When the (001) surface plane of W10Ge10Si9 in No. 81 is calculated with r²SCAN, the E_surf is 1.55 J m-2.